{"formula": "amorphous phase of In-Ga-Zn-O with 1:1:2 cation stoichiometry", "case": "Zn atom (bonded to 3 O and 1 H; to 3 O without the defect; 1.78 Å from the defect) at an O vacancy holding one H (charge -1; as H on metal; the missing O was bonded to 2 Ga and 1 Zn; nearest metals Ga at 1.5 Å, Ga at 1.7 Å, Zn at 2.1 Å, Zn at 3.2 Å and Zn at 3.4 Å)", "xc": "HSE06 on r²SCAN geometries", "remark": "such values missed their lab check; a learned potential made the glass; metals trap two of the electrons, and in HSE06 such forms are almost never as stable as charge +1", "C_Q (e²qQ/h) of ⁶⁷Zn [MHz]": 36.4}
{"formula": "GaF3(01-12) with one added GaF3 unit", "case": "ligand transfer F* + SiCl2(CH3)2 → Cl* + SiFCl(CH3)2, which hands Cl to the added Ga atom (originally bonded to 6 F), 2.01 nm² cell", "xc": "RPBE//r²SCAN+rVV10", "remark": "not checked against measurements; the product has a lower form", "E_rxn, isolated reactants to isolated products [eV]": -0.40}
{"formula": "a-Ga-Zn-O (cation ratio Ga:Zn = 1:1)", "case": "O atom (bonded to 2 Ga and 1 Zn; 3.15 Å from the defect) at interstitial H (charge -1; as a hydroxyl; nearest metals Zn at 2.2 Å, Zn at 2.3 Å, Zn at 2.4 Å, Zn at 2.5 Å and Zn at 2.8 Å)", "xc": "r2SCAN", "remark": "not checked against measurements; a learned potential made the glass; metals trap two of the electrons; includes a lasting rearrangement of the glass; without the cell's charged background, about 0.2 eV higher per unit of positive charge; with the core hole its sign may differ", "initial-state chemical shift of the O 1s binding energy from its mean in the defect-free film [eV]": 0.10, "O 1s binding energy shift in the initial-state approximation, relative to the same atom without the defect [eV]": 0.00}
{"formula": "HfSiO4", "sg": "I41/amd", "case": "B on Si's site next to Y on Hf's site, charge -1, spin 1/2, about Cs symmetry, nucleus: O with 1 B at 1.48 Å, 1 Hf at 2.20 Å and 1 Y at 2.44 Å, with the most spin", "xc": "PBEsol on HSE06 geometries", "remark": "the sign means little, as η is near 1", "¹⁷O CQ [MHz]": 8.06}
{"formula": "Mo(CH2CHCH2)Cp(CO)2 adsorbed on Mo(321) precovered with 10.8 O per nm²", "case": "1.67 nm² cell", "xc": "optB88-vdW//rev-vdW-DF2", "remark": "the same calculation in rev-vdW-DF2 missed its lab check on clean surfaces; an adsorbed state may be short-lived; it may split as it lands", "E_ads (negative if bound) [eV]": -1.06}
{"formula": "a shorted capacitor of wurtzite Zn0.67Mg0.33O (0001) between Zr-ended ZrN(111) electrodes", "case": "8 cation planes thick, ordered alloy with zigzag chains of the rarer cation, rock-salt ZrN strained to fit the film, single domain, planes counted from the interface that the polarization points away from", "xc": "r²SCAN+rVV10", "remark": "not checked against measurements; an interface reacted", "cation ⟨q_Bader⟩ in cation layer 7 [e]": 0.94, "cation ⟨q_Bader⟩ in cation layer 8 [e]": 0.52}
{"formula": "gaseous MoCl4(NMe2)", "case": "name: tetrachloro(dimethylamido)molybdenum", "xc": "G0W0@ωB97X-D3(BJ)//ωB97X-D3(BJ)", "remark": "not checked against measurements", "ionisation energy of occupied level 13, counted from the highest, degenerate levels grouped [eV]": 14.2, "ionisation energy of occupied level 14, counted from the highest, degenerate levels grouped [eV]": 14.6, "ionisation energy of occupied level 15, counted from the highest, degenerate levels grouped [eV]": 15.2, "ionisation energy of occupied level 16, counted from the highest, degenerate levels grouped [eV]": 16.8, "ionisation energy of occupied level 17, counted from the highest, degenerate levels grouped [eV]": 17.0, "ionisation energy of occupied level 18, counted from the highest, degenerate levels grouped [eV]": 17.3}
{"formula": "Hf_Ta defect at a depth of 0.9 Å in N-terminated ε-TaN(10-11)", "xc": "rev-vdW-DF2", "remark": "this method missed its lab check on pure metals", "formation energy of substitutional Hf on the Ta site (referenced to the elemental solids) [eV]": -0.96, "impurity segregation energy, E(this site) − E(same site type 3.3 Å deep) [eV]": -0.29}
{"formula": "perovskite CaTiO3 with 1 Cd for Ca in 8 formula units", "case": "stress-free, space group Pm, pseudocubic axes a ≤ b ≤ c, single domain at 0 K and fixed strain", "xc": "PBEsol", "remark": "the same calculation in r2SCAN+rVV10 missed its lab check; the perovskite cell's tilts and polarity may come from its cation order; the cell is polar, so this may be a frozen ferroelectric's response; r2SCAN+rVV10 overestimates undoped CaTiO3's permittivity", "Tr(ε_static)/3": 196, "static dielectric tensor component εaa": 259, "static κ along the b axis": 209, "εc(0)": 119}
{"formula": "wet-chemical scission of the organosilicate low-k model compound Si(CH3)2(OH)–OSiH3 at its Si–O bond by HF combined with HCl in aqueous medium", "case": "explicit solvation by 3 extra waters, 1 molar etchant in preassociated form, associative channel", "xc": "LC-ωPBE-D3(BJ)/SMD//B3LYP-D4", "remark": "this method missed its lab check; the change with temperature is unreliable", "base-10 logarithm of the per-bond Eyring rate in s⁻¹ at 80 °C and a pre-associated etchant concentration of 1 mol L⁻¹": 1.9}
{"formula": "the reaction Pt(MeCp)(CH3)3* → Pt(MeCp)(CH3)2* + CH3* on Pt(111)", "xc": "harmonic transition-state theory on optB88-vdW//rev-vdW-DF2", "remark": "the same calculation in rev-vdW-DF2 missed its lab check on barriers; only an estimate, as no saddle converged", "lg(k_fwd/s⁻¹) at 200 °C": 6.5, "lg(k_fwd/s⁻¹) at 300 °C": 7.5, "lg(k_fwd/s⁻¹) at 400 °C": 8.2, "reactive sticking coefficient at 300 °C (log10)": 0.0}
{"formula": "outdiffusion of oxygen at the IrSi(011) surface with Si termination", "case": "lattice setting b < a < c, most weakly held atom of the O overlayer at 5.1 × 10¹⁴ atoms/cm² (4 per cell), the remaining atoms left on the surface, initial state the most stable site at depth 2.15–4.3 Å, final state the most stable site at depth ≤ 2.15 Å", "xc": "rev-vdW-DF2", "remark": "not checked against measurements; the layer reconstructs the surface, and other reconstructions may be lower; a whole plane shifted sideways, so it may depend on the slab's size; metastable, as a structure with another adatom moved lies lower; the saddle leads to a state with a displaced host atom; the saddle leads to a state with another adatom moved; not the effective barrier, as the route passes a lower minimum that would trap the atom", "energy of the saddle point relative to the starting site, without zero-point energy [eV]": 0.66}
{"formula": "hydroxylated β-Ga2O3(010) slab with a terminal OH density of 5.8 nm⁻² and a bridging OH density of 5.8 nm⁻²", "case": "etch step *Ga + *OH + HI(g) → *Ga-I + H2O(g) (HI turning OH into H2O), simulation cell of 1.37 nm²", "xc": "r²SCAN+rVV10", "remark": "the saddle covers only a later part of the step; so low a frequency is only rough", "lower bound on the magnitude of the TS imaginary frequency [cm-1]": 30}
{"formula": "GaN (gallium nitride)", "sg": "P63mc", "case": "substitutional F on the N site at a perfect basal ⟨a⟩ screw dislocation, Burgers vector 1/3⟨11-20⟩, line along ⟨11-20⟩, core structure: shuffle set, in the middle of a six-membered ring, one defect per 12.7 Å of line", "xc": "r2SCAN", "distance between F and its closest neighboring atom at the core, charge +2 [Å]": 1.96, "Löwdin Q(F), core site, charge state +2 [e]": -0.41, "distance from the dislocation core center to the most stable site, q = +2 [Å]": 1.8, "excess Voronoi volume of its most stable site in the clean dislocation core, for charge state +2 [%]": 2.6}
{"formula": "zinc-blende GaSb", "sg": "F-43m", "case": "Sb on Ga's site, in its lowest form at each charge", "xc": "HSE06", "remark": "not checked against measurements", "V_rel (q = 0) [Å3]": 24.1, "biaxial strain coefficient of the formation energy, (001) plane, tensile strain positive, charge state q = 0 [meV/%]": -93, "formation energy change per unit tensile strain under [110] uniaxial stress, defect charge 0 [meV/%]": -45}
{"formula": "diamond cubic silicon", "case": "In_Si-Co_i associate, charge 0, spin 1, about C3v symmetry, nucleus: Si with 4 Si at 2.35 to 2.36 Å, 4.52 Å from the atom with the most spin, mean of 3 alike", "xc": "HSE06", "Voronoi atomic spin population ρ [electrons]": 0.005, "local s-channel spin population (PAW-sphere projection) [electrons]": 0.001, "PAW-sphere p spin population of the atom [electrons]": 0.002}
{"formula": "m-zirconia", "case": "F_O-Ti_Zr associate, charge-state-specific ground-state geometry", "xc": "HSE06", "remark": "not checked against measurements", "formation energy relative to the unstrained crystal at -1.5% hydrostatic volume strain, charge +1, Fermi energy at the valence band edge [meV]": -103, "formation energy relative to the unstrained crystal at +1.5% hydrostatic volume strain, charge +1, Fermi energy at the valence band edge [meV]": 82, "E_form(ε_biax = -2%) − E_form(ε_biax = 0), (001) plane, q = +1, EF = EV [meV]": -315, "E_form(ε_biax = +2%) − E_form(ε_biax = 0), (001) plane, q = +1, EF = EV [meV]": 179, "ΔEf (q = +1, EF = E_VBM) at -1% strain under uniaxial stress along [100] [meV]": -52, "ΔEf (q = +1, EF = E_VBM) at +1% strain under uniaxial stress along [100] [meV]": 50}
{"formula": "reaction AlCpCl2* → AlCl2* + (Cp)* on Al-terminated NiAl(100)", "xc": "harmonic transition-state theory on RPBE//rev-vdW-DF2", "remark": "an adsorbate's ring lies on the surface, and has nearly left its metal", "lg(k_fwd/s⁻¹) at 200 °C": 12.6, "lg(k_fwd/s⁻¹) at 300 °C": 12.7, "lg(k_fwd/s⁻¹) at 400 °C": 12.9}
{"formula": "amorphous In-Ga-Zn oxide (In:Ga:Zn = 3:1:1)", "case": "In atom (bonded to 6 O; 3.15 Å from the defect) at interstitial H (charge -1; as H on metal; nearest metals In at 1.8 Å, In at 1.9 Å, In at 3.1 Å, In at 3.3 Å and Ga at 3.4 Å)", "xc": "HSE06 on r²SCAN geometries", "remark": "such values missed their lab check, which had only other elements; a learned potential made the glass; usually not the lowest form at this charge", "¹¹⁵In NQCC (C_Q) [MHz]": -257}
{"formula": "amorphous In-Ga-Zn oxide (In:Ga:Zn = 2:1:2)", "case": "O atom (bonded to 4 In; 3.75 Å from the defect) at an O vacancy (charge 0; the missing O was bonded to 1 In, 1 Ga and 1 Zn; nearest metals Ga at 1.7 Å, Zn at 1.8 Å, Zn at 2.6 Å, In at 2.9 Å and Ga at 3.7 Å)", "xc": "r2SCAN", "remark": "such values missed their lab check; a learned potential made the glass", "¹⁷O quadrupole coupling C_Q (eQV_zz/h) [MHz]": -3.03, "EFG tensor asymmetry": 0.33}
{"formula": "zinc-blende gallium phosphide", "sg": "F-43m", "case": "Si_Ga-V_P associate, charge -1, spin 1/2, about C1 symmetry, nucleus: Ga with 3 P at 2.40 to 2.55 Å and 1 Ga at 2.69 Å, 3.45 Å from the atom with the most spin", "xc": "HSE06", "remark": "a lower, rearranged state exists; the isotropic part lacks core polarization", "gallium-69 hyperfine parameter along the principal axis of weakest coupling [MHz]": 212, "gallium-69 hyperfine parameter along the principal axis of second-strongest coupling [MHz]": 219, "largest-magnitude principal value of the ⁶⁹Ga hyperfine tensor [MHz]": 236}
{"formula": "freestanding anatase-phase (I41/amd) TiO2 nanosheet with (101) faces and 6 cation layers", "case": "2×1 lateral cell (39 Å²), no adsorbates, 1 substitutional Al at Ti sites and 1 H_i, dopants in cation layer 1 from the surface", "xc": "PBEsol on r²SCAN+rVV10 geometries", "remark": "not checked against measurements", "solution energy (taking up corundum and H2O and giving off rutile TiO2) [eV per Al]": -0.166, "change in the vacuum level difference across the slab relative to the undoped slab (surface closer to the dopants minus surface farther away) [eV]": -0.56}
{"formula": "cyclo[CCHCHCHCH](ads) + O(ads) → cyclo[CCCHCHCH](ads) + OH(ads) on Rh(100)", "xc": "harmonic transition-state theory on optB88-vdW//rev-vdW-DF2", "remark": "the same calculation in rev-vdW-DF2 missed its lab check on barriers", "log10 k_fwd (s⁻¹ per site, unit coverages) at 200 °C": 0.5, "log10 k_fwd (s⁻¹ per site, unit coverages) at 300 °C": 2.6, "log10 k_fwd (s⁻¹ per site, unit coverages) at 400 °C": 4.0, "log10(k_rev/s⁻¹) at 300 °C, per site at unit coverages": 3.7}
{"formula": "SiHCl2F + HF → SiCl2F2 + H2 (gas-phase protonolysis)", "xc": "r²SCAN-D4//ωB97X-D3(BJ)", "remark": "the same calculation in ωB97M-V missed its lab check on activation energies", "activation enthalpy at 298 K relative to the separated reactants on the singlet surface [kJ/mol]": 110.8}